Computed values

r²SCAN gives substitutional Mn on the Zr site (Mn_Zr) in ordered Hf0.5Zr0.5O2 [Cmmm] a closest manganese–oxygen distance, charge state +2 of 1.89 angstrom and an off-centre displacement of the Mn atom at charge +2 of 0.01 angstrom.
r²SCAN predicts that polar orthorhombic (Pca21) ZrO2 with Eu on 12.5% of the cation sites and compensating vacancies on 3.12% of the O sites (stress-free, one quasi-random Zr28Eu4O62 cell, single domain, axis 1 the long one and 3 along the polarization as counted from fluorite) (remark: not checked against measurements; a more distorted form of the stress-free polar phase is lower) has a stiffness tensor element c11 of 317 GPa, a stiffness tensor element c22 of 355 GPa, a stiffness tensor element c33 of 370 GPa, a stiffness tensor element c23 of 132 GPa, a stiffness tensor element c13 of 111 GPa and a stiffness tensor element c12 of 132 GPa.
r²SCAN gives an O atom (bonded to 3 Ga; 3.92 Å from the defect) at interstitial H (charge +1; as a hydroxyl; nearest metals Ga at 2.4 Å, Zn at 2.5 Å, Ga at 3.1 Å, Ga at 3.2 Å and Ga at 3.3 Å) in amorphous In-Ga-Zn-O (In:Ga:Zn = 1:4:1) (remark: such values missed their lab check; a learned potential made the glass; includes a lasting rearrangement of the glass) a nuclear quadrupole coupling constant C_Q of ¹⁷O of 6.23 MHz and an electric field gradient asymmetry parameter of 0.17.
a mean-field microkinetic model on optB88-vdW//rev-vdW-DF2 (worse than guessing on published processes) gives a three-pulse ALD cycle of NiCp(NO) then CH3CH2I then H2 depositing Ni thermally on Ni(111) (doses: 10 Pa for 2 s then 100 Pa for 10 s then 100 Pa for 10 s, with 5 s purges) (remark: this model missed its lab check; the model has no sink for the precursor's carbon, so any that stays limits growth; self-limited growth) a net Ni gain per ALD cycle at a substrate temperature of 300 °C of 3.5 atoms/nm² and a net Ni gain per ALD cycle at a substrate temperature of 400 °C of 3.6 atoms/nm².
r²SCAN predicts that substitutional Er on the Ta site (Er_Ta) in tantalum nitride (Ta3N5) [Cmcm] (on the 4c site with 6 N neighbours at a mean 2.08 Å) has a QTAIM charge of the Er atom with the defect in the +3 charge state of 1.97 e, a QTAIM charge of the Er atom with the defect in the +2 charge state of 2.07 e and a QTAIM charge of the Er atom with the defect in the -2 charge state of 2.01 e.
PBE0-D3(BJ)//ωB97X-D3(BJ) gives the gas-phase dissociative ionization e⁻ + CH2NMe2 → NMe2⁺ (rearranged) + CH2 + 2 e⁻ (parent molecule: dimethylaminomethyl radical) (remark: not checked against measurements) a 0 K thermochemical threshold energy of 9.95 eV.
r²SCAN+rVV10//rev-vdW-DF2 predicts that an Al(CH3)2Cl surface species on the mixed Al–Ni termination of NiAl(110) with cyclopentadienyl (Cp) preadsorbed at an areal density of 3.7 nm⁻² (1.64 nm² cell) (remark: the same calculation in rev-vdW-DF2 missed its lab check on clean surfaces; the clean surface's cell may differ in width; it binds differently on the clean surface) has a ΔE_ads relative to the clean surface (positive = weaker adsorption) of 0.48 eV.
r²SCAN+rVV10 gives polar orthorhombic (Pca21) HfO2 with La on 12.5% of the cation sites and compensating vacancies on 3.12% of the O sites ((001) film at +2% biaxial strain, one quasi-random Hf28La4O62 cell) (remark: the polar phase is strongly distorted) a volumetric mass density of 9.578 g/cm³ and an effective polar-mode frequency of 259 1/cm.
HSE06 gives N on O's site next to Si on Al's site in θ-Al2O3 [C2/m] (in its lowest form at each charge) (remark: the pair may not be bound; not checked against measurements) a relaxation volume ΔV_rel of the +2 charge state, Fermi energy at the valence band edge of 2.6 Å^3, a relaxation volume in charge state +2 with the Fermi level at the conduction band minimum of 17.2 Å^3, a formation energy shift per percent of tensile biaxial (001) strain, q = +2, at E_F = E_V of -223 meV/% and a strain derivative of the defect formation energy under uniaxial tension along [100], charge state +2, Fermi level at the VBM of -134 meV/%.
r²SCAN gives a Ga atom (bonded to 4 O at 1.79 to 1.89 Å) in amorphous ternary oxide containing indium and gallium in a mole ratio of 1 to 2 (defect-free, quenched sample 8) (remark: such values missed their lab check; a learned potential made the glass) a C_Q(⁷¹Ga) of -14.2 MHz and an electric field gradient asymmetry parameter of 0.19.
ωB97M-V/C-PCM//B3LYP-D4 gives the aqueous cleavage of the Ge-H bond of GeH2(GeH3)-H (a cluster model of germanium) by OH⁻ with N(CH3)4⁺ (3 further explicit waters, etchant at 1 mol/L, its parts already together, direct path with no adduct) (remark: this method missed its lab check; rough, as its top isn't a saddle; ωB97M-V's barriers for Ge and SiGe are far above those from measured etch rates) a largest free energy barrier at 25 °C measured from the reactants or any preceding minimum of 118.4 kJ/mol and a log10 k (Eyring, per bond, k in s⁻¹, 25 °C, 1 M preassociated etchant) of -7.9.
transition-state theory on r²SCAN+rVV10 predicts that the reaction B-N + H2S → B-SH + H-N of one molecule with one B-N bond in sp²-bonded a-BN (at one 1.51 Å bond picked as typical, with the attacked B bonded to 3 N, and the leaving N to 3 B at angles of 102° and 125° to the bond) (remark: not checked against measurements; the glass is a bond-switching model; may be several orders of magnitude too high; the highest of 3 saddles; rough, as the saddle's unstable mode wasn't resolved; a higher saddle may lie on the way; no tunnelling or back reaction) has a log10 of the rate constant in s⁻¹ from the pre-reaction complex at 25 °C of -39.6 and a base-10 logarithm of the per-bond reaction rate in s⁻¹ under equilibrium with the gas phase (p = 1 bar, T = 25 °C) of -46.5.
HSE06-D3(BJ)//r²SCAN+rVV10 gives the reaction Mg(OH)* + F* + H2O(g) → Mg(OH)2* + HF(g) at a top Mg atom (originally bonded to 5 F) on MgF2(110) (1.58 nm² cell) (remark: not checked against measurements) an energy of reaction for ligand uptake of 0.56 eV.
r²SCAN+rVV10 gives a wurtzite Al0.67Sc0.33N(0001) thin-film capacitor with its top and bottom Mo(110) electrodes shorted together (8 cation planes thick, ordered alloy with zigzag chains of the rarer cation, bcc Mo strained to fit the film, single domain, with 1/3 O added for each outermost cation at its top interface, polarized away from the top interface) (remark: the same calculation in HSE06 missed its lab check; an interface reacted) an electron barrier height for polarization directed away from the interface of 1.40 eV, an electron injection barrier at the electrode to which the polarization points of 1.41 eV, a hole Schottky barrier height with polarization pointing away from the interface of 1.91 eV and a hole barrier height for polarization directed toward the interface of 1.91 eV.
r²SCAN ΔSCF on r²SCAN+rVV10 geometries gives an F atom (bonded to S; one of 5 alike) of intact adsorbed SF6 on hydroxylated monoclinic ZrO2(-111) surface (4.5 bridging OH/nm²) (coverage 0.75 per nm²) (remark: not checked against measurements; less sure, as electrons probably drifted into a level that the hole pulls down) an E_B(F 1s) − E_B(F 1s, F bonded to S in SF6 gas) of -1.16 eV and a F 1s BE shift due to final-state effects, referenced to F bound to S in SF6 vapor of -1.50 eV.
transition-state theory on RPBE//r²SCAN+rVV10 gives the ligand transfer F* + HI → I* + HF, which hands I to a top Al atom (originally bonded to 4 F and 2 O) on amorphous-phase AlOF (1.39 nm² cell) (remark: r2SCAN+rVV10 missed its lab check on barriers; a higher saddle may lie on the way; a lower path may exist; one site of one small amorphous model; the barrier may be largely the molecule's release from another site; the starting site has a lower form) a lg(r/s⁻¹) per free surface site at 150 °C, starting from the gas at a pressure of 1 Torr of -10.8, a lg(r/s⁻¹) per free surface site at 250 °C, starting from the gas at a pressure of 1 Torr of -8.4 and a lg(r/s⁻¹) per free surface site at 350 °C, starting from the gas at a pressure of 1 Torr of -6.7.
rev-vdW-DF2 predicts that solid Hg(S2CNMe2)2 (molecular crystal, space group C2/c, 2 formula units per primitive cell) (remark: this method missed its lab check on differences between like compounds; the molecule's bonding changes as it leaves the crystal; this functional's sublimation energies depend on the pseudopotentials) has a ΔE_sub (static, no vibrations) of 161.7 kJ/mol, a heat of sublimation at 298 K of 157.6 kJ/mol, a negative of the intermolecular contribution to the lattice energy (−U_inter) of 178.5 kJ/mol and a conformational energy change from the in-crystal to the relaxed gas-phase geometry of -16.7 kJ/mol.
r²SCAN gives Ti substituting for Si at the coincidence interface of tetragonal MoSi2(110) with β-Si3N4(0001) (substituting on the most open Si site, one solute atom per 0.53 nm², matched at 3:1 surface cells, rotated by 29.9°, Si3N4 strained by 3.1% and 2.8%) (remark: not checked against measurements; an idealized interface, with no sites tried inside the Si3N4; the solute relaxes over 1 Å off that site) a solute binding energy relative to a substitutional site in bulk MoSi2, negative if bound of -1.62 eV.
LAK on r²SCAN geometries gives heavily tantalum-doped β-Ga2O3 (C2/m) with dopants occupying 4.17% of the gallium sites (1.6×10²¹ atoms/cm³) (periodic array of neutral dopants, site beside 6 O, at the undoped r2SCAN lattice, site symmetry m, no spin-orbit coupling) (remark: the same calculation in HSE06 missed its lab check) a calculated ΔE_g (undoped host, same electron density, jellium background) of -0.009 eV, an optical gap widening in a charged cell of the undoped host with as many extra electrons and a uniform positive background of 1.345 eV, an electron optical effective mass (undoped host, same electron concentration, jellium background) of 0.482 m₀ and an unscreened free-carrier plasma energy of the undoped crystal with as many electrons and a uniform neutralising background of 2.13 eV.
PBEsol predicts that the band of the O-H stretch of OH bonded to La (one mode per cell) at the reacting site before the step La-O-H* + HfCl4 → La-O-HfCl3* + HCl (earlier: LaCp3 binds at O-H and loses Cp as CpH, then H2O replaces the grafted group's Cp with OH, releasing CpH (twice)) on (101) surface of α-cristobalite SiO2 with 4.9 Q³ silanols/nm² (1.6 nm² cell) (remark: such values missed their lab check in r2SCAN+rVV10; other bonds also changed, which the equation doesn't show) has a harmonic wavenumber of 3762 1/cm.
r²SCAN-D4/SMD//B3LYP-D4 with 12 explicit outer waters predicts that the aqueous equilibrium [Sr(C6H5O2)(H2O)7]⁺ ⇌ [Sr(C6H4O2)(H2O)6] + H2O + H⁺ (ligand, in any protonation state: catecholate) (remark: the same calculation in ωB97M-V/SMD missed its lab check; the method's mean absolute error on like measurements is 2.6 log units) has a negative base-10 logarithm of the acid dissociation constant at 25 °C of 4.3.
r²SCAN on r²SCAN+rVV10 geometries predicts that an F atom (bonded to W; F-W 1.87 Å) of intact adsorbed WF6 on clean W(110) (coverage 0.88 per nm²) (remark: at best metastable, as a reacted form is lower; a charge-transfer final state, so the main line may lie higher) has a Bader charge of F with the core hole (hole charge included) of 0.03 e and a number of electrons gained by the adsorbate on core-hole formation from Bader analysis, which overestimates the charge transfer of 0.82.
r²SCAN+rVV10//rev-vdW-DF2 gives CH2OH coadsorbed with EtCp on Mo(110) (EtCp preadsorbed at 2.3 nm⁻²) (1.75 nm² cell) (remark: the same calculation in rev-vdW-DF2 missed its lab check on clean surfaces) a formation energy E_f with respect to gaseous CH4, H2O and H2 of 0.76 eV.
rev-vdW-DF2 predicts that the bond scission of adsorbed CH2CHCHCH2 that gives CH2CHCHCH* and H* on rhodium (100) (remark: this method missed its lab check) has a forward activation barrier from the adsorbed reactant of 0.51 eV and a TS energy vs. gas-phase reactant of -2.21 eV.
HSE06-D3(BJ)//r²SCAN+rVV10 gives the reaction N-H* + SiMe2Cl2 → N-SiMe2Cl* + HCl (first ligand exchange) on β-phase Si3N4(0001) at coverages of 6.0 NH2 nm⁻² and 6.0 NH nm⁻² (1.50 nm² cell) (remark: not checked against measurements; other bonds change too) an energy of the separated products relative to the separated reactants of -0.09 eV, a net energy change for adsorption plus surface reaction, starting from separated reactants and excluding product desorption of -1.21 eV and a desorption energy of the gas-phase product of 1.12 eV.
DD-PBE0 on HSE06 geometries gives Y on Hf's site next to interstitial Cu in monoclinic HfO2 [P21/c] (charge +1, spin 1/2, about C1 symmetry, nucleus: O with 1 Cu at 1.91 Å, 2 Hf at 2.10 to 2.18 Å and 1 Y at 2.26 Å, 1.91 Å from the atom with the most spin) an isotropic part of the ¹⁷O hyperfine tensor of -38.7 MHz, an anisotropic part b of the ¹⁷O hyperfine interaction (A∥ = a_iso + 2b) of -16.7 MHz, a ¹⁷O nuclear quadrupole coupling e²Qq/h of -3.92 MHz and a net unpaired spin inside the atomic Voronoi polyhedron of 0.093 electrons.
PBEsol + harmonic transition-state theory on rescaled r²SCAN geometries and vibrations gives He interstitial migration in zirconium silicide (ZrSi2) [Cmcm] (in the slowest direction, along [010]) (remark: not checked against measurements; most of the impurity would be trapped at vacancies, so a measured diffusivity would be lower; reaching this path from the most stable site may cost more) a log₁₀ D (D in m²/s) at 100 °C of -31.8, a log₁₀ D (D in m²/s) at 400 °C of -20.0, a log₁₀ D (D in m²/s) at 800 °C of -14.6, an activation energy for diffusion from the Arrhenius slope at 400 °C of 1.95 eV and a log₁₀[D₀/(m² s⁻¹)] at 400 °C of -5.4.
HSE06 on r²SCAN geometries predicts that a Zn atom (bonded to 4 O; 3.95 Å from the defect) at an O vacancy with one H 3.9 Å away (charge -1; as H on metal; the missing O was bonded to 1 In and 3 Zn; the metals nearest to the vacant site are In at 1.7 Å, Zn at 1.8 Å, In at 2.4 Å, In at 2.5 Å and Zn at 3.2 Å) in amorphous ternary oxide containing indium and zinc in a mole ratio of 1 to 2 (remark: such values missed their lab check; a learned potential made the glass; it may ionize in a larger cell; metals trap two of the electrons, and in HSE06 such forms are almost never as stable as charge +1; includes a lasting rearrangement of the glass) has a nuclear quadrupole coupling constant C_Q of ⁶⁷Zn of 16.9 MHz.
HSE06 gives substitutional Pd on the Ti site (Pd_Ti) in rutile TiO2 (charge -2, spin 1, about D2h symmetry, nucleus: Ti with 6 O at 1.86 to 2.00 Å, 3.57 Å from the atom with the most spin, mean of 4 alike) (remark: hardly checked against measurements for such a metal; much of the isotropic part may be the PAW potential's error; the orbital term is left out, and may be large) a ⁴⁷Ti principal hyperfine coupling constant (smallest in magnitude) of 0.42 MHz, an intermediate-magnitude principal value of the ⁴⁷Ti hyperfine tensor of 0.68 MHz, a principal titanium-47 hyperfine parameter of greatest magnitude of 1.40 MHz and a core-polarization (CP) term of the ⁴⁷Ti contact hyperfine interaction of 0.73 MHz.
RPBE predicts that Ti at the coincidence interface of Cu(111) with W(110) (one solute atom per 1.11 nm², matched at 10:8 surface cells, rotated by 5.3°, W strained by -0.3% and -2.3%) (remark: the same calculation in r2SCAN missed its lab check; an idealized interface, with no sites tried inside the W; the conductor would break within itself first) has a Rice-Wang change in cleavage work per impurity atom (negative when embrittling), impurity left on the W side of the cleaved interface of 0.43 eV.
r²SCAN+rVV10 gives the etch step (*Si)(*SiH)2SiF + HF(g) + NH3(g) → (*SiH)2SiF2 + *SiH + NH3(g) (HF breaking the Si-Si back bond, with NH3 as the proton's relay) on hydrogen-terminated silicon (110) with one Si-H bond per top-layer atom (1.25 nm² cell) (remark: this method missed its lab check on barriers; the saddle may be that of another motion) an E_a (from the adsorbed state) of 1.13 eV, an E_TS (relative to separated reactants) of 0.14 eV, a reverse barrier from the adsorbed products of 1.34 eV and a largest forward energy span between any two states of the reaction profile, including desorption of 1.13 eV.
rev-vdW-DF2 gives the reaction HfCl4(g) + 5/2 Si2Cl6(g) + 3/2 H2(g) → HfSi(s) + 4 SiCl4(g) + 3 HCl(g) (remark: this method missed its lab check, putting depositions too far uphill) a reaction energy (electronic) of 2.97 eV, a ΔG_rxn (200 °C, each gas at 1 bar) of 1.87 eV, a ΔG_rxn (300 °C, each gas at 1 bar) of 1.65 eV and a ΔG_rxn (400 °C, each gas at 1 bar) of 1.45 eV.